[HSE06 ΔSCF on r2SCAN+rVV10 geometries] bare amorphous InGaZnO4, surface Zn atom (bonded to 3 O, and to C of the adsorbate; 1.5 Å below the adsorbate-free surface's top heavy atom) beside intact adsorbed MgCp2, coverage 0.86 per nm² (remark: its lab check passed, but had no case like this; one small patch, and a learned potential made the glass; partly dissociated, with a bond stretched by over 18%; its calibration, in a metal, may not carry over; at best metastable, as a reacted form is lower): core-level Zn 2p3/2 binding energy (from the vacuum level of the adsorbate-free surface, calibrated to one measured line) = 1027.48 eV